Computed values

DFT (r2SCAN) run on Pt-Ga compound Pt7Ga3 [C2/m, #12] finished: elastic constant (C11) = 285 GPa, elastic constant (C12) = 200 GPa, elastic constant (C13) = 173 GPa, elastic constant (C22) = 296 GPa, elastic constant (C23) = 181 GPa, elastic constant (C33) = 294 GPa
r2SCAN+rVV10 shifted to the HSE06 gap run on C10H7FN2O2 [P21, #4] finished: onset of direct absorption at 1 per μm = 3.30 eV, calculated onset above band gap = 0.07 eV, onset of direct absorption at 10 per μm = 3.30 eV, direct absorption at 589 nm = 0.00 per μm, efficiency of an ideal solar cell 0.5 μm thick by direct absorption = 2.0 %